Calculated properties

Task: estimate the transition-state theory on HSE06-D3(BJ)//r²SCAN+rVV10 result for the reaction F* + Hf(MeCp)2Me(OMe) → OMe* + Hf(MeCp)2MeF (Hf(MeCp)2Me(OMe) = methoxo(methyl)bis(methylcyclopentadienyl)hafnium) on amorphous HfO2 with 6.7 F per nm² (1.19 nm² cell, gas at 10 Pa) (remark: r2SCAN+rVV10 missed its lab check on sticking probabilities; one patch of a glass that a learned potential made; the saddle may be that of another motion; the slab has a lower form).
Answer: base-10 logarithm of the per-site net rate in s⁻¹ at 150 °C, assuming no competing reactions -1.5, base-10 logarithm of the per-site net rate in s⁻¹ at 250 °C, assuming no competing reactions 2.3, base-10 logarithm of the per-site net rate in s⁻¹ at 350 °C, assuming no competing reactions 3.7 and base-10 logarithm of the per-site net rate in s⁻¹ at 450 °C, assuming no competing reactions 3.1